{"formula": "sodium hydrosulfide", "sg": "I4/m, No. 87", "case": "biaxially strained by +1.2% in the (001) plane", "xc": "PBEsol+D3", "cell volume per atom [Å^3/atom]": 16.2}
{"formula": "Hf2Zr3TaCu2", "sg": "I4mm, No. 107", "xc": "DFT-r2SCAN", "D_calc [g/cm³]": 10.06, "mean distance to the closest neighbouring atom [angstrom]": 2.857, "lattice constant a [angstrom]": 4.431, "unit-cell edge length c [angstrom]": 15.78, "avg. distance from Zr to its 13 NNs [angstrom]": 3.074, "avg. distance from Ta to its 13 NNs [angstrom]": 3.030}